Computed values

* Y4InTe3 (yttrium indium telluride) (space group Pm-3m, #221), (100) surface plane: RPBE energy of hydrogen adsorption with the revised Perdew–Burke–Ernzerhof (RPBE) functional -0.10 eV
* Ba2Sn3Sb6 (barium tin antimonide) (space group Pnma, #62), (001) surface plane: RPBE energy of hydrogen adsorption with the revised Perdew–Burke–Ernzerhof (RPBE) functional 0.33 eV
* Mn2ZnN (manganese zinc nitride) (space group Cmcm, #63), (001) surface plane: RPBE energy of hydrogen adsorption with the revised Perdew–Burke–Ernzerhof (RPBE) functional -0.12 eV
* ScHf4TaGe4 (scandium hafnium tantalum germanide) (space group P4/m, #83), (100) surface plane: RPBE energy of hydrogen adsorption with the revised Perdew–Burke–Ernzerhof (RPBE) functional -0.92 eV, energy of adsorption of OH (GGA-RPBE) -2.477 eV, relative adsorption energy Ead(H) − Ead(OH) at the RPBE level 1.56 eV
* Y3CuSiSe7 (space group P63), (10-10) surface: RPBE energy of hydrogen adsorption with the revised Perdew–Burke–Ernzerhof (RPBE) functional 1.17 eV
* Tb4Co2C3 (space group P2/m), (001) surface: RPBE energy of hydrogen adsorption with the revised Perdew–Burke–Ernzerhof (RPBE) functional -0.73 eV
* YNi4Si (yttrium nickel silicide) (space group Cmmm, #65), (110) surface plane: RPBE energy of hydrogen adsorption with the revised Perdew–Burke–Ernzerhof (RPBE) functional -0.81 eV, energy of sulfur adsorption with the revised Perdew–Burke–Ernzerhof (RPBE) functional -2.95 eV, RPBE adsorption energy difference E_ads(H) − E_ads(S) 2.14 eV
* intermetallic FeCo5Al4 (110) surface (space group P4/mmm, #123): RPBE energy of hydrogen adsorption with the revised Perdew–Burke–Ernzerhof (RPBE) functional -0.59 eV, energy of adsorption of CH3 (GGA-RPBE) 0.67 eV, relative adsorption energy Ead(H) − Ead(CH3) at the RPBE level -1.25 eV
* Mg2ZrIr3 (space group Cmmm), (010) surface: RPBE energy of hydrogen adsorption with the revised Perdew–Burke–Ernzerhof (RPBE) functional -0.80 eV
* ZrGa8C7 (space group R-3m), (0001) surface: RPBE energy of hydrogen adsorption with the revised Perdew–Burke–Ernzerhof (RPBE) functional 0.32 eV
* PtGaSn (space group F-43m), (111) surface: RPBE energy of hydrogen adsorption with the revised Perdew–Burke–Ernzerhof (RPBE) functional -0.05 eV, energy of adsorption of OH (GGA-RPBE) 0.07 eV, relative adsorption energy Ead(H) − Ead(OH) at the RPBE level -0.12 eV
* UCoGa5 (space group P4/mmm), (112) surface, slab: large: RPBE energy of hydrogen adsorption with the revised Perdew–Burke–Ernzerhof (RPBE) functional -0.13 eV, energy of nitrogen adsorption with the revised Perdew–Burke–Ernzerhof (RPBE) functional -0.97 eV, RPBE adsorption energy difference E_ads(H) − E_ads(N) 0.85 eV
* AlRu2O6 (space group P321), (10-10) surface: RPBE energy of hydrogen adsorption with the revised Perdew–Burke–Ernzerhof (RPBE) functional -1.18 eV
* Zr4O (zirconium oxide) (space group R-3, #148), (11-26) surface plane: RPBE energy of hydrogen adsorption with the revised Perdew–Burke–Ernzerhof (RPBE) functional -1.15 eV
* Zr3N (zirconium nitride) (space group R-3c, #167), (11-23) surface plane: RPBE energy of hydrogen adsorption with the revised Perdew–Burke–Ernzerhof (RPBE) functional -1.258 eV
* Nb2BS (space group P63/mmc), (0001) surface: RPBE energy of hydrogen adsorption with the revised Perdew–Burke–Ernzerhof (RPBE) functional -0.75 eV
* intermetallic Ca5Pd2Bi (001) surface (space group I4/mcm, #140): RPBE energy of hydrogen adsorption with the revised Perdew–Burke–Ernzerhof (RPBE) functional -0.37 eV
* intermetallic PdPt4 (110) surface (space group Immm, #71): RPBE energy of hydrogen adsorption with the revised Perdew–Burke–Ernzerhof (RPBE) functional -0.43 eV, energy of sulfur adsorption with the revised Perdew–Burke–Ernzerhof (RPBE) functional -1.564 eV, RPBE adsorption energy difference E_ads(H) − E_ads(S) 1.13 eV
* Mg3Hf2Ni2 (space group Cmmm), (010) surface: RPBE energy of hydrogen adsorption with the revised Perdew–Burke–Ernzerhof (RPBE) functional -0.29 eV
* Gd3MgO (gadolinium magnesium oxide) (space group Pm-3m, #221), (100) surface plane: RPBE energy of hydrogen adsorption with the revised Perdew–Burke–Ernzerhof (RPBE) functional -0.56 eV
* intermetallic CaIn (101) surface (space group I4/mmm, #139): RPBE energy of hydrogen adsorption with the revised Perdew–Burke–Ernzerhof (RPBE) functional -0.20 eV, energy of adsorption of CH3 (GGA-RPBE) 0.59 eV, relative adsorption energy Ead(H) − Ead(CH3) at the RPBE level -0.79 eV
* WC-type zirconium monotelluride (10-10) surface, slab: large: RPBE energy of hydrogen adsorption with the revised Perdew–Burke–Ernzerhof (RPBE) functional -1.24 eV
* Zr5FeSb3 (zirconium iron antimonide) (space group P6_3/mcm, #193), (10-10) surface plane: RPBE (remark: relaxed again into space group P-62m) energy of hydrogen adsorption with the revised Perdew–Burke–Ernzerhof (RPBE) functional -0.68 eV, energy of adsorption of OH (GGA-RPBE) -1.62 eV, relative adsorption energy Ead(H) − Ead(OH) at the RPBE level 0.94 eV
* Zr3Ga (space group P42/n), (110) surface: RPBE energy of hydrogen adsorption with the revised Perdew–Burke–Ernzerhof (RPBE) functional -0.77 eV
* ZnBeGe2N4 (space group Pc), (010) surface: RPBE energy of hydrogen adsorption with the revised Perdew–Burke–Ernzerhof (RPBE) functional -1.44 eV
* Sc3ZrO (scandium zirconium oxide) (space group P4/mmm, #123), (111) surface plane, slab: large: RPBE (remark: relaxed again into space group Pm-3m) energy of hydrogen adsorption with the revised Perdew–Burke–Ernzerhof (RPBE) functional -1.00 eV
* isoferroplatinum (Pt3Fe), (111) surface plane: RPBE energy of hydrogen adsorption with the revised Perdew–Burke–Ernzerhof (RPBE) functional -0.35 eV, energy of nitrogen adsorption with the revised Perdew–Burke–Ernzerhof (RPBE) functional 0.69 eV, RPBE adsorption energy difference E_ads(H) − E_ads(N) -1.037 eV
* intermetallic Nb3WMo6 (space group P2_1/m, #11): RPBE energy of hydrogen adsorption with the revised Perdew–Burke–Ernzerhof (RPBE) functional -0.75 eV, energy of nitrogen adsorption with the revised Perdew–Burke–Ernzerhof (RPBE) functional -1.79 eV, RPBE adsorption energy difference E_ads(H) − E_ads(N) 1.039 eV
* LaMn2Ge2 (lanthanum manganese germanide) (space group I4/mmm, #139), (103) surface plane: RPBE energy of hydrogen adsorption with the revised Perdew–Burke–Ernzerhof (RPBE) functional 0.03 eV, energy of chlorine adsorption with the revised Perdew–Burke–Ernzerhof (RPBE) functional -1.66 eV, RPBE adsorption energy difference E_ads(H) − E_ads(Cl) 1.69 eV
* intermetallic ScNi4Zn (111) surface (space group F-43m, #216): RPBE energy of hydrogen adsorption with the revised Perdew–Burke–Ernzerhof (RPBE) functional -0.59 eV, energy of sulfur adsorption with the revised Perdew–Burke–Ernzerhof (RPBE) functional -1.886 eV, RPBE adsorption energy difference E_ads(H) − E_ads(S) 1.30 eV
* Mn5Si3-type Zr5Si3 (11-22) surface, slab: large: RPBE energy of hydrogen adsorption with the revised Perdew–Burke–Ernzerhof (RPBE) functional -1.09 eV
* La5Ru19Sb12 (lanthanum ruthenium antimonide) (space group P-62m, #189), (10-10) surface plane: RPBE energy of hydrogen adsorption with the revised Perdew–Burke–Ernzerhof (RPBE) functional -0.728 eV